Computed values

We ran rev-vdW-DF2 on P in place of one N atom in the top plane of the TiN(100) surface (P relaxes off the site) (remark: this method missed its lab check on pure metals) and found that its substitution energy (P taken from gaseous PH3 minus 3/2 H2, N returned to gaseous NH3 minus 3/2 H2) is -0.19 eV and its energy of the impurity at this site relative to the same kind of site 4.3 Å deep (negative means more stable here) is -3.64 eV. When a Zn atom (bonded to 4 O at 1.95 to 2.07 Å) in amorphous phase of InGaZnO4 (270 K/ps quench) (defect-free, quenched sample 5) is calculated with HSE06 on r2SCAN geometries (remark: such values missed their lab check; a learned potential made the glass), the nuclear quadrupole coupling constant C_Q of ⁶⁷Zn is 21.2 MHz. We ran r2SCAN+rVV10 on the reaction 1/2 H2(g) → H(surface) on H-covered Pt(111) at a coverage of 30.0 H atoms/nm², starting from the clean surface (0.80 nm² cell) (remark: this method missed its lab check; a rebuilt layer, which a real surface needn't reach; r2SCAN+rVV10's magnetism here may be an artefact) and found that its integral reaction energy at this coverage, averaged from zero coverage is -0.27 eV and its mean energy of reaction for raising the coverage from 22.5 per nm² to this value is 0.04 eV. When a pair made of a substitutional Ge impurity and a substitutional N impurity (GeSi–NSi) in Si (charge -1, C3v symmetry) is calculated with PBEsol at r2SCAN's lattice, the average N–Si bond length (3 bonds of the defect N, 64-site supercell, single k-point) is 1.840 Å. We ran r²SCAN on the P21/c monoclinic phase of ZrO2 with Gd dopants on 12.5% of cation sites and Ta co-dopants on 12.5% (stress-free, one quasi-random Zr24Gd4Ta4O64 cell) (remark: not checked against measurements) and found that its tr(ε_∞)/3 is 4.87. We ran r2SCAN-D4//ωB97X-D3(BJ) on the electron-induced heterolysis Zr(CF3)Cl3 → ZrCl3⁺ + CF3⁻ in the gas phase (remark: not checked against measurements) and found that its reaction threshold energy from thermochemistry at 0 K is 8.93 eV. We ran scalar-relativistic Hartree-Fock on an isolated pair of neutral Cu and Ga atoms (lowest electronic state found, relative to the separate atoms) (remark: not checked against measurements) and found that its two-body interaction energy at 1.2 Å separation is 37.31 eV, its two-body interaction energy at 1.3 Å separation is 23.47 eV, its two-body interaction energy at 1.4 Å separation is 14.97 eV, its two-body interaction energy at 1.5 Å separation is 9.629 eV, its two-body interaction energy at 1.6 Å separation is 6.202 eV and its two-body interaction energy at 1.8 Å separation is 2.521 eV. When the cleavage of the Al–O bond by aqueous F⁻ in the Al(OH)F(H2O)-OAl(OH)2(H2O) cluster model of Al2O3 (3 further explicit waters, etchant at 1 mol/L, a path on which the metal first binds the new group) is calculated with ωB97M-V/C-PCM//B3LYP-D4 (remark: this method missed its lab check; the metal has fewer neighbors than in many solids, so may react far more easily than its film; the metal may hold too few waters; ωB97M-V's barriers on metals are below measured ones; forms with a further bridge, which can be much lower, were left out), the Gibbs energy of activation at 25 °C taken as the largest increase from the reactants or any preceding minimum is 22.9 kJ mol⁻¹ and the log10 of the Eyring rate constant per bond (s⁻¹) at 25 °C and 1 M etchant is 8.8. We ran transition-state theory on HSE06-D3(BJ)//r2SCAN+rVV10 on the reaction O-AlEt2* + NH3 → O-AlEt(NH2)* + C2H6 (co-reactant's ligand exchange; following O-H* + AlEt3 → O-AlEt2* + C2H6; the grafted Al is bonded to one O and one OH of the surface) on low-cristobalite SiO2(101) with 4.9 single silanol groups per square nanometre (1.63 nm² cell) (remark: r2SCAN+rVV10 missed its lab check on barriers) and found that its log10[k(400 °C)/s⁻¹], starting from the adsorbed state is 6.8. We ran ωB97X-D3(BJ) on gaseous Te(OH)(OEt) (name: ethoxo(hydroxo)tellurium) and found that its zero-point energy correction is 2.306 eV. We ran r2SCAN ΔSCF on an O atom (of a hydroxyl; neighbours Zn at 2.02 Å (which has 5 O), Zn at 2.19 Å (4 O), In at 2.21 Å (5 O); H at 0.978 Å; 0.98 Å from the defect) at interstitial H (charge +1; as a hydroxyl; nearest metals Zn at 2.3 Å, Ga at 2.5 Å, In at 2.7 Å, Zn at 2.8 Å and Ga at 3.0 Å) in amorphous indium gallium zinc oxide with an atomic ratio of In:Ga:Zn = 1:2:1 (remark: a learned potential made the glass; includes a lasting rearrangement of the glass; without the cell's charged background, about 0.2 eV higher per unit of positive charge) and found that its O 1s XPS binding energy shift vs. the mean over O atoms in the defect-free film is 1.09 eV. When gaseous PdF3 (name: palladium trifluoride) is calculated with ωB97X-D3(BJ), the harmonic wave number ν̃ of vibration 1 of 6 in order of increasing energy is 75 cm⁻¹, the harmonic wave number ν̃ of vibration 2 of 6 in order of increasing energy is 184 cm⁻¹, the harmonic wave number ν̃ of vibration 3 of 6 in order of increasing energy is 208 cm⁻¹, the harmonic wave number ν̃ of vibration 4 of 6 in order of increasing energy is 606 cm⁻¹, the harmonic wave number ν̃ of vibration 5 of 6 in order of increasing energy is 653 cm⁻¹ and the harmonic wave number ν̃ of vibration 6 of 6 in order of increasing energy is 710 cm⁻¹. We ran transition-state theory on optB88-vdW//r2SCAN+rVV10 on the reaction HfCl4 → HfCl3* + Cl* at a full inhibitor layer of benzenethiol (bound by PhSH + OH* → C6H5S* + H2O; 4.2 per nm²) on OH-terminated amorphous HfO2 (6.7 OH nm⁻²) (1.19 nm² cell, gas at 10 Pa) (remark: not checked against measurements; one patch of a glass that a learned potential made; with estimated vibrations) and found that its log10 of the rate constant from the adsorbed state in s⁻¹ at 250 °C is 3.3. We ran harmonic transition-state theory on optB88-vdW//rev-vdW-DF2 on *SiH3Br → *SiH2Br + *H over Mo(111) (remark: the same calculation in rev-vdW-DF2 missed its lab check on barriers; it probably has a faster way to split) and found that its decadic logarithm of the forward rate coefficient in s⁻¹ at 200 °C is 12.9, its decadic logarithm of the forward rate coefficient in s⁻¹ at 300 °C is 12.9, its decadic logarithm of the forward rate coefficient in s⁻¹ at 400 °C is 12.9, its 300 °C reverse rate constant per site at unit coverages, log10(k/s⁻¹) is 6.9 and its log10 of the probability of reaction per surface impingement from the gas at 300 °C is 0.0. We ran HSE06 on an O vacancy with added N near the interface of amorphous Al2O3 on amorphous InGa3Zn2O8 (2.6 Å into the amorphous InGa3Zn2O8 from interface 1) (remark: one site in one model; includes a wider rearrangement of the stack; a lower structure may be missing; not checked against measurements) and found that its ΔE_pass relative to N2 molecules, E_F at mid-gap of a-InGa3Zn2O8 (negative = exothermic) is 2.02 eV and its defect passivation energy using NH3 precursor, 3/2 H2 released, mid-gap Fermi level of amorphous InGa3Zn2O8 (negative = energy released) is 3.13 eV. When CH2NH2* dissociation to CH2* + NH2* on Si-terminated WSi2(112) (tetragonal phase) is calculated with harmonic transition-state theory on rev-vdW-DF2 (remark: this method missed its lab check on barriers; the surface itself rearranges), the 300 °C reverse rate constant per site at unit coverages, log10(k/s⁻¹) is -3.7.